[HSE06 on r²SCAN geometries] low-density a-InGaZnO4 (ρ = 5.24 g/cm³), Zn atom (neighbours O at 1.84, 1.86, 2.07 and 2.13 Å; nearest metal Zn at 3.13 Å; 2.41 Å from the defect) at interstitial H (charge +1; as a hydroxyl; nearest metals Zn at 2.4 Å, Zn at 2.5 Å, In at 2.7 Å, Ga at 3.5 Å and In at 3.6 Å) (remark: such values missed their lab check; a learned potential made the glass): zinc-67 quadrupolar coupling C_Q = -35.6 MHz, ηQ = 0.41